Computed values

| Crystal | Case | Functional | Remark | Removal energy at the easiest site found, with any ligands taken from the surface [eV] |
|---|---|---|---|---|
| I-adsorbed Au(100) (θ = 3.0 I/nm², initially adsorbate-free surface) | removal of one surface atom as AuI3(g), 1.34 nm² cell | RPBE//r²SCAN+rVV10 | not checked against measurements; an upper bound | 2.54 |
| (11-20) face of 4H-SiC, initially bare, after uptake of 3.7 S per square nanometre | removal of one surface atom as Si(g), 1.07 nm² cell | r²SCAN+rVV10 | not checked against measurements; an upper bound | 8.48 |
| clean (2×2) adatom-reconstructed Si(111) surface, with rest atoms, after uptake of 11.7 Cl atoms/nm² | removal of one surface atom as SiCl4(g), 1.53 nm² cell | HSE06//r²SCAN+rVV10 | not checked against measurements; a rebuilt layer, which a real surface needn't reach; an upper bound | -0.18 |
| Ge(110) with a full layer of H, one on each top Ge atom | removal of one surface atom as GeH(g), 1.36 nm² cell | RPBE//r²SCAN+rVV10 | not checked against measurements; an upper bound | 4.00 |
| initially bare α-Al2O3(1-102), after replacing 4.1 O per nm² by 2 Cl each | removal of one surface atom as AlCl3(g), 1.22 nm² cell | r²SCAN+rVV10 | not checked against measurements; a rebuilt layer, which a real surface needn't reach; an upper bound | 3.81 |
| I-adsorbed Ru(10-10) (θ = 8.7 I/nm², initially adsorbate-free surface) | removal of one surface atom as RuI3(g), 0.92 nm² cell | RPBE//r²SCAN+rVV10 | not checked against measurements; an upper bound; its electronic state is in doubt; r2SCAN+rVV10's magnetism here may be an artefact | 3.08 |
| diamond(111), with one H on each top C atom, after replacing 13.7 H per nm² by F | removal of one surface atom as CF2(g), 0.88 nm² cell | rev-vdW-DF2//r²SCAN+rVV10 | not checked against measurements; an upper bound | 7.89 |
| slab of Si0.5Ge0.5(100)-(2×1) with each dimer atom's dangling bond saturated by one H and a further 13.1 O atoms adsorbed per nm² | removal of one surface atom as GeH(g), 1.23 nm² cell | RPBE//r²SCAN+rVV10 | not checked against measurements; a rebuilt layer, which a real surface needn't reach; an upper bound; one random arrangement of the alloy | 2.33 |
| hydroxylated MgO (111) facet (initially 13.1 bridging OH/nm²) at a surface uptake of 4.4 HCl/nm² | removal of one surface atom as MgCl2(g), 0.92 nm² cell | r²SCAN+rVV10 | not checked against measurements; a rebuilt layer, which a real surface needn't reach; an upper bound | 4.12 |
| NH2/H-terminated GaN(10-10) (NH2 on every top Ga, H on every top N) with 1.0 HF nm⁻² adsorbed | removal of one surface atom as NH3(g), 0.99 nm² cell | r²SCAN+rVV10 | not checked against measurements; an upper bound | 0.45 |